{"formula": "La6HfSc2", "sg": "C2/m", "case": "C2/m order with 33% unlike pairs", "xc": "r2SCAN", "density of states within about 0.4 eV of the Fermi level [states/eV per atom]": 1.239}
{"formula": "orthorhombic Cu2CoS3", "sg": "Pmmn", "case": "[001] axis strained uniaxially by +1%", "xc": "HSE06", "density of states within about 0.4 eV of the Fermi level [states/eV per atom]": 0.251}
{"formula": "Ta2Ni3PdAu2", "sg": "I212121", "xc": "LDA", "density of states within about 0.4 eV of the Fermi level [states/eV per atom]": 0.679}
{"formula": "tetragonal PuPt3", "sg": "P4/mmm", "xc": "PBEsol", "remark": "not the ground state", "density of states within about 0.4 eV of the Fermi level [states/eV per atom]": 2.165, "largest spin moment on one atom [μB]": 4.323}
{"formula": "monoclinic Li3Au8", "sg": "C2/m", "case": "using the Pd3Au8 cell parameters", "xc": "MS-PBEl", "density of states within about 0.4 eV of the Fermi level [states/eV per atom]": 0.260}
{"formula": "orthorhombic TaW3Se8", "sg": "Imm2", "case": "ε = +1.5% along [100], all other strain components zero", "xc": "r2SCAN+D3(BJ)", "density of states within about 0.4 eV of the Fermi level [states/eV per atom]": 0.249, "energy relative to the unstrained cell [meV/atom]": 2.593, "uniaxial stress, positive in tension [GPa]": 2.739}
{"formula": "W4Cr9", "sg": "R-3m", "xc": "r2SCAN", "density of states within about 0.4 eV of the Fermi level [states/eV per atom]": 1.032}
{"formula": "cubic TiNb15", "sg": "Pm-3m", "xc": "MS1", "density of states within about 0.4 eV of the Fermi level [states/eV per atom]": 1.446}
{"formula": "HfNbMo2N4", "sg": "P-3m1", "xc": "v2-sregTM", "density of states within about 0.4 eV of the Fermi level [states/eV per atom]": 0.517}
{"formula": "monoclinic barium ozonide (BaO6)", "sg": "C2/c", "xc": "PBEsol", "density of states within about 0.4 eV of the Fermi level [states/eV per atom]": 0.716}
{"formula": "orthorhombic Ti3NbO8", "sg": "Cmmm", "xc": "HSE06", "density of states within about 0.4 eV of the Fermi level [states/eV per atom]": 0.276, "spin polarisation near the Fermi level [%]": 45.10, "largest spin moment on one atom [μB]": 0.427}
{"formula": "tetragonal Sc2Co9Ga", "sg": "P4/mmm", "xc": "HSE06", "density of states within about 0.4 eV of the Fermi level [states/eV per atom]": 0.220, "spin polarisation near the Fermi level [%]": 42.67, "largest spin moment on one atom [μB]": 2.191}
{"formula": "trigonal InAl5P3Sb3", "sg": "P3m1", "case": "+0.8% biaxial strain parallel to (0001)", "xc": "PBEsol", "density of states within about 0.4 eV of the Fermi level [states/eV per atom]": 0.082, "energy relative to the unstrained cell [meV/atom]": 1.207, "mean in-plane stress, positive in tension [GPa]": 0.957}
{"formula": "cubic ScNbMnFe", "sg": "P-43m", "xc": "vdW-DF-cx", "density of states within about 0.4 eV of the Fermi level [states/eV per atom]": 0.987, "spin polarisation near the Fermi level [%]": -14.07, "largest spin moment on one atom [μB]": 0.217}
{"formula": "orthorhombic Nb3W6Ta2Mo", "sg": "Immm", "xc": "HSE06", "density of states within about 0.4 eV of the Fermi level [states/eV per atom]": 0.511}
{"formula": "orthorhombic MnVRh10", "sg": "Imm2", "xc": "r2SCAN", "remark": "not the ground state", "density of states within about 0.4 eV of the Fermi level [states/eV per atom]": 1.146, "spin polarisation near the Fermi level [%]": 7.27, "largest spin moment on one atom [μB]": 3.612}
{"formula": "hexagonal ZrCo6Ge6", "sg": "P6/mmm", "xc": "PBEsol", "density of states within about 0.4 eV of the Fermi level [states/eV per atom]": 0.727}
{"formula": "hexagonal La2NiSi3", "sg": "P-62m", "xc": "r2SCAN", "density of states within about 0.4 eV of the Fermi level [states/eV per atom]": 0.434}
{"formula": "spinel trinickel tetraselenide", "case": "+0.5% biaxial strain parallel to (001)", "xc": "r2SCAN", "density of states within about 0.4 eV of the Fermi level [states/eV per atom]": 0.607, "energy relative to the unstrained cell [meV/atom]": 0.441, "mean in-plane stress, positive in tension [GPa]": 0.776}
{"formula": "tetragonal CrCu3", "sg": "I4/mmm", "case": "using the CrAu3 cell parameters", "xc": "HSE06", "density of states within about 0.4 eV of the Fermi level [states/eV per atom]": 0.266, "largest spin moment on one atom [μB]": 4.208}
{"formula": "tetragonal Pd12AuSn3", "sg": "P4/mmm", "xc": "HSE06", "density of states within about 0.4 eV of the Fermi level [states/eV per atom]": 0.381}
{"formula": "trigonal ordered Sn0.25Si0.75Pb2", "sg": "P3m1", "xc": "r2SCAN", "density of states within about 0.4 eV of the Fermi level [states/eV per atom]": 0.479}
{"formula": "tetragonal Fe4Pt6CoNi", "sg": "P4/mmm", "case": "under an applied pressure of 8 GPa", "xc": "HSE06", "density of states within about 0.4 eV of the Fermi level [states/eV per atom]": 0.402, "spin polarisation near the Fermi level [%]": -46.30, "largest spin moment on one atom [μB]": 3.421}
{"formula": "Nb2VPt", "sg": "P42/mmc", "case": "spins alternating (001) planes", "xc": "HSE06", "density of states within about 0.4 eV of the Fermi level [states/eV per atom]": 0.540, "largest spin moment on one atom [μB]": 1.968, "energy relative to the ferromagnetic start [meV per V atom]": -269.3}
{"formula": "Ruddlesden–Popper Sr3V2O7", "xc": "PBEsol", "density of states within about 0.4 eV of the Fermi level [states/eV per atom]": 0.301, "spin polarisation near the Fermi level [%]": 2.00, "largest spin moment on one atom [μB]": 0.045}
{"formula": "triclinic C8H6N2O2Te4", "sg": "P-1", "xc": "r2SCAN+D3(BJ)+SOC", "density of states within about 0.4 eV of the Fermi level [states/eV per atom]": 0.089}
{"formula": "MnPtS2", "sg": "R-3m", "case": "spins alternating (0001) planes", "xc": "PBEsol", "density of states within about 0.4 eV of the Fermi level [states/eV per atom]": 0.550, "largest spin moment on one atom [μB]": 1.848, "energy relative to the ferromagnetic start [meV per Mn atom]": 20.39}
{"formula": "cubic CoNi5O8", "sg": "F-43m", "xc": "mBEEF", "density of states within about 0.4 eV of the Fermi level [states/eV per atom]": 0.785, "spin polarisation near the Fermi level [%]": 27.75, "largest spin moment on one atom [μB]": 2.369}
{"formula": "tetragonal WHfO4", "sg": "P4/nbm", "xc": "rMS-RPBEl", "remark": "doubtful: a missing or small moment may come from starting with too little spin, or none", "density of states within about 0.4 eV of the Fermi level [states/eV per atom]": 0.605}
{"formula": "monoclinic Ti12FeCo3", "sg": "C2/m", "case": "-3% biaxial strain parallel to (001)", "xc": "vdW-DF", "density of states within about 0.4 eV of the Fermi level [states/eV per atom]": 1.206}
{"formula": "monoclinic ordered LaFeSi0.5Ge1.5", "sg": "Pm", "xc": "r2SCAN+rVV10", "density of states within about 0.4 eV of the Fermi level [states/eV per atom]": 0.525}
{"formula": "V2Co3NiSi6", "sg": "R3m", "xc": "revTPSS", "density of states within about 0.4 eV of the Fermi level [states/eV per atom]": 0.428}